Computed values

compound & theory & calculated bandgap energy [eV] \\
\hline
β-HfNI & HSE06 & 1.8 \\